We ran HSE06@PBE on ZrSSe (#160) (at the lattice parameters of SnSSe) and found that its theoretical minimum direct band gap is 1.167 eV.
When NbSiCSn (#156) is calculated with DFT-PBEsol, the formation energy is 0.86 eV/atom.
We ran DFT (r2SCAN) on Sn<sub>4</sub>Ge<sub>7</sub>Si (#156) (under +2.25% shear between [0001] and [11-20]) and found that its mean nearest-neighbour (NN) spacing is 2.523 Å, its shortest Sn–neighbor distance in the first coordination shell is 2.583 Å and its longest Sn–neighbour distance in the first coordination sphere is 2.837 Å.
We ran PBE+D3(BJ) on AlBNP (#187) (+1% uniaxial strain parallel to [11-20]) and found that its strain energy is 1.649 meV atom⁻¹ and its stress along the uniaxial loading direction (positive for tension) is 3.740 GPa.